bare m-HfO2(001) surface, F atom (bonded to Xe, and to Hf of the surface) of intact adsorbed XeF2, at a coverage of 0.95/nm²; PBEsol ΔSCF on r²SCAN+rVV10 geometries (remark: its lab check passed, but had no case like this; the surface is metastable, as it has a lower form; at best metastable, as a reacted form is lower; less sure, as electrons probably drifted into a level that the hole pulls down); F 1s core-level binding energy (CLBE, from the surface's pre-adsorption vacuum level, aligned to one measured peak): 691.09 eV